Computed values

With CHGNet 0.3.0 (machine-learned potential), we obtain for Ca6CoNiTi2O12 (R32) an isotropic aggregate V_S of 3.449 km/s and a Θ_D (elastic) of 497.4 K.
With DFT (r2SCAN), we obtain for TaB (Fm-3m) a D(E) averaged from about 0.4 eV below to about 0.4 eV above E_F of 0.176 states/eV per atom.
With PET-OMat-S (machine-learned potential), we obtain for a (001)-oriented surface of PtPd2 (I4/mmm) (film thickness 17.8 Å) a surface energy of 1.58 J m⁻².
With PET-OMat-S+D3(BJ) (machine-learned potential), we obtain for Hf2ZrS4Se2 (Cm) a G_H of 27.07 GPa, a Young's modulus (Voigt–Reuss–Hill average) of 65.75 GPa, a maximum phonon frequency at Γ (simulation cell) of 321.1 cm-1 and a Hf3S4Se2–Zr3S4Se2 mixing energy (C2/m endmembers as reference) of 1.646 meV/atom.